{"formula": "Cs3Ba2Nb2O8", "sg": "Cmcm", "xc": "r2SCAN+rVV10", "ρ [g cm⁻³]": 4.83, "E_coh [eV per atom]": 5.57}
{"formula": "Sc₆NbTe₇I₇", "sg": "P321, no. 150", "xc": "r2SCAN+D4", "ρ [g cm⁻³]": 4.82, "energy relative to competing phases [meV atom⁻¹]": 92}
{"formula": "SrCaCeIrO₆", "sg": "P2₁, no. 4", "xc": "r2SCAN+U", "ρ [g cm⁻³]": 6.77, "energy relative to competing phases [meV atom⁻¹]": 76}
{"formula": "KNi₁₀Ge₅", "sg": "P4/mmm, no. 123", "xc": "r2SCAN", "ρ [g cm⁻³]": 7.26, "energy relative to competing phases [meV atom⁻¹]": 100, "E_coh [eV per atom]": 4.33, "density of states at the Fermi energy [per eV per atom]": 0.36}
{"formula": "CaFeB₄", "sg": "Pbam, no. 55", "xc": "r2SCAN", "ρ [g cm⁻³]": 4.09, "energy relative to competing phases [meV atom⁻¹]": 48, "E_coh [eV per atom]": 5.60, "density of states at the Fermi energy [per eV per atom]": 0.02}
{"formula": "B₃AsO₆", "sg": "C2, no. 5", "xc": "r2SCAN+rVV10", "ρ [g cm⁻³]": 3.25, "energy relative to competing phases [meV atom⁻¹]": 11, "E_coh [eV per atom]": 6.16}
{"formula": "Sr₂AlSi₂O₆N", "sg": "P-42₁m, no. 113", "xc": "r2SCAN+rVV10", "ρ [g cm⁻³]": 3.86, "energy relative to competing phases [meV atom⁻¹]": -17, "E_coh [eV per atom]": 6.33}
{"formula": "YB3O6", "sg": "C2/c", "xc": "r2SCAN", "ρ [g cm⁻³]": 3.71, "energy relative to competing phases [meV atom⁻¹]": 71, "E_coh [eV per atom]": 6.87}
{"formula": "Sc₇MoBr₁₂", "sg": "R-3, no. 148", "xc": "r2SCAN+rVV10", "ρ [g cm⁻³]": 4.20, "energy relative to competing phases [meV atom⁻¹]": 81, "E_coh [eV per atom]": 4.20}
{"formula": "Ni₃Rh₂AgGa₄Bi", "sg": "P4/nmm, no. 129", "xc": "r2SCAN", "ρ [g cm⁻³]": 10.15, "energy relative to competing phases [meV atom⁻¹]": 66, "E_coh [eV per atom]": 4.13, "density of states at the Fermi energy [per eV per atom]": 0.31}
{"formula": "Li₂V₆C₁₁", "sg": "Fmmm, no. 69", "xc": "r2SCAN", "ρ [g cm⁻³]": 3.95, "energy relative to competing phases [meV atom⁻¹]": 112, "E_coh [eV per atom]": 6.34, "density of states at the Fermi energy [per eV per atom]": 0.43}
{"formula": "Ga₂Te₃", "sg": "Imm2, no. 44", "experimental value": "Ga2Te3 (F-43m): cohesive energy = 3.04 eV per atom (heats of formation); Ga2Te3 (zinc blende, F-43m): density = 5.57 g/cm³", "xc": "r2SCAN", "ρ [g cm⁻³]": 5.37, "energy relative to competing phases [meV atom⁻¹]": 10, "E_coh [eV per atom]": 2.89}
{"formula": "Ca₆Mg₂₃", "sg": "Fm-3m, no. 225", "xc": "r2SCAN", "ρ [g cm⁻³]": 1.72, "energy relative to competing phases [meV atom⁻¹]": 6, "E_coh [eV per atom]": 1.86, "density of states at the Fermi energy [per eV per atom]": 0.56}
{"formula": "Ti6PdZn", "sg": "Pm-3", "xc": "optB88-vdW", "ρ [g cm⁻³]": 5.97, "energy relative to competing phases [meV atom⁻¹]": 5, "density of states at the Fermi energy [per eV per atom]": 1.45}
{"formula": "CuHg₂GaS₄", "sg": "I-42m, no. 121", "xc": "r2SCAN", "ρ [g cm⁻³]": 6.24, "energy relative to competing phases [meV atom⁻¹]": 33, "E_coh [eV per atom]": 2.88}
{"formula": "Mo₂Os₃Si", "sg": "P6₃/mmc, no. 194", "xc": "LDA", "ρ [g cm⁻³]": 15.31, "energy relative to competing phases [meV atom⁻¹]": 297, "density of states at the Fermi energy [per eV per atom]": 1.02}